DFT results

AgBO2 (C2/c) was studied in rev-vdW-DF2, where its ΔH_f equals -1.6 eV atom⁻¹.